Task: estimate the r²SCAN+rVV10 result for the reaction Ru(tmm)(CO)3 → Ru(tmm)(CO)2* + CO* (Ru(tmm)(CO)3 = tricarbonyl(trimethylenemethane)ruthenium) at a full inhibitor layer of pyridine (bound by pyridine → C5H4N* + ½ H2; 4.7 per nm²), less one molecule per cell, on clean Cu(111) surface (1.48 nm² periodic slab model) (remark: an unconfirmed saddle; the inhibitors move aside, over an unknown barrier).
Answer: reacting Ru-C distance at the transition state 2.45 Å and reacting C-Cu distance at the transition state 1.88 Å

Q: What does r²SCAN+rVV10 give for the reaction Ru(tmm)(CO)3 → Ru(tmm)(CO)2* + CO* (Ru(tmm)(CO)3 = tricarbonyl(trimethylenemethane)ruthenium) at a full inhibitor layer of 1,2,4-triazole (bound by triazole → C2H3N3*; 3.8 per nm²) on bare Ru(0001) (1.57 nm² cell) (remark: an unconfirmed saddle; the inhibitors move aside, over an unknown barrier)?
A: The reacting Ru-C distance at the transition state (shorter of two) is 1.87 Å, the reacting Ru-C distance at the transition state (longer of two) is 2.63 Å and the reacting Ru-Ru distance at the transition state is 3.71 Å.